{"compound": "NaCl-type ZnO with Mg substituting 58.3% of the cations", "system": "stress-free, one quasi-random Mg28Zn20O48 cell", "method": "HSE06 on r²SCAN+rVV10 geometries", "remark": "this method missed its lab check", "computed band gap (counting any defect levels) [eV]": 4.33}
{"compound": "Sr and Zr co-doped wurtzite GaN (4.17% and 4.17% of cation sites, respectively)", "system": "stress-free, one quasi-random Ga44Sr2Zr2N48 cell", "method": "LDA", "remark": "the same calculation in HSE06 missed its lab check", "computed band gap (counting any defect levels) [eV]": 1.73}
{"compound": "TiO2 (anatase, 8 f.u. cell, 2 Ge in place of Ti)", "system": "one quasi-random cell, stress-free, space group C2/m", "method": "HSE06 on r²SCAN+rVV10 geometries", "remark": "not checked against measurements", "computed band gap [eV]": 3.74}
{"compound": "SrTiO3 in the perovskite structure with 1 vacant Ti site and 2 vacant O sites for every 4 formula units", "system": "lowest arrangement found, stress-free, space group P1", "method": "DD-PBE0 on r²SCAN+rVV10 geometries", "remark": "not checked against measurements", "computed band gap [eV]": 4.37}